Simulation summary

We ran HISS on BeSiB (F-43m, No. 216) (fixed BeAlB cell) and found that its calculated band gap is 0.00 eV.